DFT results

zinc-blende indium antimonide(110) surface in F-43m, 11.7 Å slab / PBE+D3 / ionization potential: 4.39 eV [measured: ionisation energy 4.77 eV (single crystal, (110) face, photoelectric threshold)]
gallium aluminum arsenide GaAlAs2, (11-20) slab, ~8 Å thick ({110} of the parent cubic lattice), outermost As replaced by Sb / HSE06@PBE / EA: 3.82 eV
monoclinic strontium lanthanum palladium arsenide SrLaPd4As4 in C2/m / GGA-PBEsol / cell volume per atom: 19.2 Å3/atom
scheelite-type calcium selenate / GGA-PBEsol / calculated widest gap in the density of states around EF: 3.400 eV / calculated gap between the highest occupied and lowest unoccupied levels: 3.400 eV
H2CdO2, 2D slab / LDA / EA: 2.41 eV
hexagonal titanium tungsten nitride TiWN2 in P-6m2 / GGA-PBEsol / ΔEf: -1.22 eV atom⁻¹
hexagonal titanium niobium indium carbide TiNbInC in P-6m2, nitrogen dopant on a carbon site, substitution level 1/8 / GGA-PBE / energy of substitution: -1.09 eV
WAsBr in P63mc, sheet, 2 layers / rev-vdW-DF2 (remark: doubtful) / vacuum work function: 6.03 eV
rhombohedral Cu3VSe3S in R3m / LDA / directionally averaged hole effective mass (harmonic mean): 0.506 m_e / mixing enthalpy with respect to P-43m Cu3VS4 and P-43m Cu3VSe4: -2.744 meV atom⁻¹
trigonal CdZnSSe(11-20) surface in P3m1, 8.2 Å slab / GGA-PBE / EA: 4.09 eV
tetragonal scandium aluminum nitride Sc3Al2N5 in I4/mmm / PET-OMat-S (machine-learned potential) / cell volume per atom: 10.5 Å3/atom
rutile vanadium dioxide(001) surface, 4.2 Å slab / GGA-PBEsol / density of electronic states g(E) within roughly 0.2 eV on either side of the Fermi level: 0.363 states/eV per atom / spin polarisation near the Fermi level: 97.72 % / largest atomic spin magnetic moment: 0.577 μ_B